Computed values

[r2SCAN] LaY6Sc2 (P-62m): average QTAIM atomic volume of La = 44.2 Å^3, average QTAIM atomic volume of Y = 29.3 Å^3, average QTAIM atomic volume of Sc = 34.2 Å^3
[r2SCAN] V2AuAgS4 (P-3m1): main component V_zz of the EFG tensor at Ag = -20.0 ×10²¹ V/m², η of the EFG at Ag = 0.00, main component V_zz of the EFG tensor at V = -3.92 ×10²¹ V/m², η of the EFG at V = 0.56, absolute value of the nuclear quadrupole coupling constant of vanadium = 4.93 MHz, max. NQR freq. (V) = 1.02 MHz
[r2SCAN] RuNb2Hf2 (I4/mmm): electronic density of states N(E_F) with SO coupling = 0.97 per eV per atom, cohesive energy per atom with spin-orbit coupling (SOC) = 6.49 eV/atom
[r2SCAN+rVV10] PaLaSr2As4 (P2/m): 5d orbital population per La atom (occupied states) = 1.9, 4f orbital population per La atom (occupied states) = 0.2, La 4f-band center vs. VBM (occupied states) = -1.02 eV, 6d orbital population per Pa atom (occupied states) = 2.9, 5f orbital population per Pa atom (occupied states) = 1.6, Pa 5f-band center vs. VBM (occupied states) = -1.00 eV
[r2SCAN] Al2RhBa (Cmcm): ε_2^inter(0.5 eV) = 64, ε_2^inter(0.75 eV) = 52, ε_2^inter(1 eV) = 32, ε_2^inter(1.25 eV) = 18, ε_2^inter(1.5 eV) = 13, ε_2^inter(2 eV) = 7.9
[r2SCAN+rVV10] Sn2PO4 (C2): Sn 5s partial density of states at the Fermi level per eV per Sn atom = 0.051, Sn 5p partial density of states at the Fermi level per eV per Sn atom = 0.15, P 3p partial density of states at the Fermi level per eV per P atom = 0.005, O 2p partial density of states at the Fermi level per eV per O atom = 0.010
[r2SCAN+rVV10] BiNa2Cs (Pmmn): average QTAIM atomic volume of Cs = 49.4 Å^3, average QTAIM atomic volume of Na = 13.5 Å^3, average QTAIM atomic volume of Bi = 83.1 Å^3
[HSE06] VMnKCl6 (P312): theoretical direct band gap = 2.65 eV
[r2SCAN] Zn9Au2Sr (I41/amd) (remark: metallic, and in good metals electrons carry most of the heat): B/G ratio = 2.21, longitudinal acoustic velocity = 4.03 km s⁻¹, sound velocity v_T (shear mode) = 2.14 km s⁻¹, Debye-averaged speed of sound = 2.39 km s⁻¹, T_D = 278 K, minimum lattice thermal conductivity = 0.71 W/m·K
[r2SCAN+rVV10] Ce2H2ICl3 (P3m1): in-plane (ab) electron effective mass = 39 mₑ
[r2SCAN] Pa2ThO7 (R-3m): shortest Pa–O bond length = 2.09 Å, shortest Th–O bond length = 2.40 Å
[r2SCAN] Sn3AlZr2 (Amm2), Sn-119 Mossbauer data: mean IS (vs. CaSnO3 or SnO2) = 1.94 mm/s
[r2SCAN] Sn2W3V3 (R32): ρλ along the worst axis = 20.3 ×10⁻¹⁶ Ω m²
[r2SCAN+rVV10] BiLa4SbTe2 (P2/m), Sb-121 Mossbauer data: isomer shift (IS) at the Sb site relative to InSb = 1.21 mm/s, antimony nuclear quadrupole coupling e²Qq = -0.64 mm/s, main component V_zz of the EFG tensor at Sb = 1.47 ×10²¹ V/m², η of the EFG at Sb = 0.01
[r2SCAN] ZnPd7Ca2P3 (I-4m2): heat of formation = -0.84 eV/atom
[r2SCAN] ZnAu6La2 (P-3m1): shortest Au–Zn bond length = 2.62 Å, shortest La–Au bond length = 3.19 Å